Calculated properties

rearranged F-bearing amorphous SiO2 surface at an adsorbed HF coverage of 4.1 nm⁻², removal of one surface atom as H2O(g), 1.45 nm^2 surface supercell by HSE06//r2SCAN+rVV10 (remark: not checked against measurements; a rebuilt layer, which a real surface needn't reach; an upper bound; one patch of a glass that a learned potential made) → removal energy of the most easily removed site found, with surface species providing any ligands 0.62 eV
antipolar orthorhombic (Pbca) HfO2 with Y on 6.25% of the cation sites and W on 3.12% of the cation sites, stress-free, one quasi-random Hf29Y2WO64 cell by HSE06 on r2SCAN+rVV10 geometries (remark: not checked against measurements) → computed band gap E_g (counting any defect levels) 4.00 eV